C18H20N2O14S2 in P-1
functional: r2SCAN+rVV10
ΔE(VB1–VB2): 0.25 eV

Ca2 O1 P2 Ra2 in I4/mmm
functional: r2SCAN+rVV10
ΔE(VB1–VB2): 0.00 eV

Cs1 K1 S3 in Cmc21
functional: r2SCAN+rVV10
ΔE(VB1–VB2): 0.00 eV

Ba1 Ca1 O48 P12 Zr8 in P-1
functional: r2SCAN
ΔE(VB1–VB2): 0.00 eV